When a freestanding sheet of GaTeSiAs (No. 156) (layer count 2) is calculated with rev-vdW-DF2, the cleavage energy is 0.3 J/m2.

When a neutral iron-on-gallium antisite defect (Fe_Ga) (site 2 of 2) in ordered FeGa₀.₅Al₀.₅ (No. 221) (cell size N_atoms = 32) is calculated with r2SCAN meta-GGA, the N(E) within ~0.4 eV of EF is 0.762 states/eV per atom, the spin polarization near the Fermi level is -58.99 %, the net μ_spin per cell is 37.36 μB and the maximum site-projected spin moment is 2.911 μB.

When a neutral Pt vacancy (site 5 of 5) in RuPt14Pd (P4/mmm) (32-atom cell) is calculated with HSE06 hybrid DFT, the N(E) within ~0.4 eV of EF is 1.002 states/eV per atom.

When a (101̄0)-oriented MgRuAs surface (No. 189) (film 5.8 angstroms in thickness) is calculated with GGA-PBEsol, the theoretical band-gap energy is 0.0 eV.

When the (001) surface of lanthanum vanadate (LaVO₄) (No. 88) (film 14.8 angstroms in thickness) is calculated with WC, the ionisation energy is 6.6 eV.

When a thin (101̄0)-oriented layer of RbVBr₃ (around 13 angstroms thick, outermost rubidium swapped out for potassium) is calculated with HSE06 hybrid DFT (remark: doubtful: this k-mesh is coarse for a metal), the ionisation energy is 4.6 eV.

We ran HSE06 hybrid DFT on a (100)-oriented Cs₂MoOF₅ surface (No. 107) (film 9.7 angstroms in thickness) and found that its theoretical band-gap energy is 3.1 eV.

When ordered Hf₀.₇₅Ti₀.₂₅SSe (No. 8) is calculated with rev-vdW-DF2 (remark: doubtful: it includes the strain energy of another functional's geometry), the heat of formation is -1.5 eV per atom.

When strontium hexafluorotitanate (SrTiF₆) (No. 166) is calculated with r2SCAN+SOC, the average electron effective mass is 5.19 m₀.

We ran DFT-LDA on AuAg₄ (No. 139) (remark: doubtful: it includes the strain energy of another functional's geometry) and found that its heat of formation is 0.0 eV per atom.

When cadmium-site gold (Au_Cd) in CdGe₂O₅ (No. 2) (1/4 substitution) is calculated with r2SCAN+rVV10, the net μ_spin per cell is 1 μB and the maximum site-projected spin moment is 0.533 μB.

We ran r2SCAN meta-GGA on Nb substituting for Mg in MgV2O4 (I41/amd) (1 in 4) (remark: not the ground state; doubtful: the cell's symmetry or starting geometry may have kept it from a lower structure) and found that its N(E) within ~0.4 eV of EF is 0.450 states/eV per atom.

When CsScCdBr₆ (No. 149) is calculated with GGA-PBEsol (remark: without LO-TO splitting), the highest-frequency Γ mode without LO–TO splitting is 253 cm⁻¹.

We ran HSE06 hybrid DFT on zinc-site lead (Pb_Zn) in zinc metasilicate (ZnSiO₃) (No. 72) (1/8 substitution) and found that its theoretical max. energy gap near EF is 4.832 eV and its theoretical HOMO-LUMO gap is 4.832 eV.

When Si substituting for C (site 2 of 4) in W2Mo5C7 (P-6m2) (14.3% Si) is calculated with GGA-PBEsol, the N(E) within ~0.4 eV of EF is 0.331 states/eV per atom.

When S substituting for P in Ga4NPAs2 (Pmm2) (1 in 4) is calculated with GGA-PBEsol, the N(E) within ~0.4 eV of EF is 0.097 states/eV per atom.